DFT results

crystal; system; method; remark; segregation energy from the film's middle (negative if favorable) [eV per Sr]
Pca2_1 Hf0.5Zr0.5O2 (100) slab in vacuum (6 cation layers); polar axis c, Hf and Zr in alternate planes, 1×2 cell, bare, doped with 1 Sr for Hf and 1 O vacancy per 51 Å² cell, dopants in the second cation layer at the face with the lower vacuum level before doping; one-shot HSE06 on r2SCAN+rVV10 orbitals and geometries; "the same calculation in r2SCAN+rVV10 missed its lab check; includes a lasting rearrangement of the host"; -0.695
Pca2_1 ZrO2 (100) slab in vacuum (6 cation layers); polar axis ∥ c, uncapped, 1×2 cell, Zr-site Sr doping in the surface cation plane, 1 Sr and 1 O vacancy per 51 Å²; r2SCAN+rVV10; "this method missed its lab check; the doped film is only metastable with the dopants in the middle"; -1.948